First-principles data

rVV10 run on GeBi4Te7 in #164 finished: atomic volume = 35 Å^3/atom
DFT-PBEsol run on ruthenium dioxide in #225, 6 GPa finished: lattice parameter a = 4.741 Å, ρ_calc = 8.295 g/cm³, average nearest-neighbor distance = 2.053 Å, avg. NN distance at the Ru site (8 neighbors) = 2.053 Å [expt.: RuO2 (P42/mnm) at ambient pressure: density 7 g/cm³]
MACE-MPA-0+D3(BJ) (machine-learned potential) run on AsSb3Se2Te4 in #160 finished: E_form = -0.1 eV/atom
SevenNet-0 (machine-learned potential) run on PbSi3C6 in #160 (remark: doubtful: it includes the strain energy of another functional's geometry) finished: E_form = 1.0 eV/atom